First-principles data

rev-vdW-DF2//r²SCAN+rVV10 predicts that tetrakis(ethylmethylamido)hafnium adsorbed on a-HfO2 surface covered with fluorine at 6.7 atoms/nm² (supercell area of 1.19 nm²) (remark: not checked against measurements; crowded by its periodic images; one patch of a glass that a learned potential made; the slab has a lower form) has a molecular adsorption energy (negative if bound) of -2.22 eV.